DFT results

Formula	Case	Theory	Remark	Result
(0001) face of beta-Si$_{3}$N$_{4}$ carrying 6.0 OH sites and 6.0 NH sites per nm²	those unreacted O-H bonds that were held in place (5 per cell) around the step O-H* + Hf(NMe2)4 → O-Hf(NMe2)3* + HNMe2, 1.5 nm² per periodic cell	finite-field PBEsol	not checked against measurements; the product may have lower forms; each bond is taken as a local mode	ΣI_IR of their stretches (after the step, E ∥ surface normal) 78 km/mol
AlN(10$\bar{1}$0) passivated with one NH$_{2}$ group on every outermost Al and one H atom on every outermost N	those unreacted N-H bonds that were held in place (12 per cell) around the step N-H* + SiMe3(NMe2) → N-SiMe3* + HNMe2, 0.9 nm² per periodic cell	finite-field PBEsol	not checked against measurements; each bond is taken as a local mode	total IR absorption intensity of these bonds' stretches in the step's initial state (E-field along the surface normal) 96 km/mol
hydroxylated ($\bar{1}$11) surface of monoclinic HfO$_{2}$ with 2.3 terminal OH/nm² and 2.3 bridging OH/nm²	those unreacted O-H bonds that were held in place (2 per cell) around the step O-H* + TaCl5 → O-TaCl4* + HCl, 1.3 nm² per periodic cell	finite-field PBEsol	not checked against measurements; each bond is taken as a local mode	total IR absorption intensity of these bonds' stretches in the step's initial state (E-field along the surface normal) 20 km/mol
otherwise H-covered 3C-SiC(001)-2×1	those unreacted Si-H bonds that were held in place (13 per cell) around the step C2H2(g) → C2H2* (at the two atoms of one dimer (bare Si and bare Si)), 1.5 nm² cell	finite-field PBEsol	not checked against measurements; the product may have lower forms; each bond is taken as a local mode	ΣI_IR of their stretches (after the step, E ∥ surface normal) 130 km/mol
alpha-cristobalite SiO$_{2}$ (101) surface carrying 4.9 × 10¹⁴ NH$_{2}$/cm²	those unreacted N-H bonds that were held in place (10 per cell) around the step N-H* + Hf(NEtMe)4 → N-Hf(NEtMe)3* + HNEtMe, 1.6 nm² per periodic cell	finite-field PBEsol	not checked against measurements; one of several forms of this termination; the product may have lower forms; each bond is taken as a local mode	ΣI_IR of their stretches (after the step, E ∥ surface normal) 38 km/mol
diamond(111), with one H on each top C atom	those unreacted C-H bonds that were held in place (15 per cell) around the step C-H* + HfCl4 → C-HfCl3* + HCl, 0.9 nm² cell	finite-field PBEsol	not checked against measurements; the product may have lower forms; each bond is taken as a local mode	ΣI_IR of their stretches (after the step, E ∥ surface normal) 110 km/mol